DFT (r2SCAN) run on amorphous In-Ga-Zn-O (In:Ga:Zn = 1:2:1), 12 O atoms (those within 4 Å of the defect) at an O vacancy (charge +2; the missing O was bonded to 1 In and 2 Ga; nearest metals Ga at 2.0 Å, In at 2.4 Å, Ga at 3.0 Å, Ga at 3.1 Å and Ga at 3.2 Å) (remark: not checked against measurements; a learned potential made the glass; without the cell's charged background, about 0.2 eV higher per unit of positive charge) finished: mean initial-state O 1s binding-energy shift (relative to the same atoms without the defect) = 0.16 eV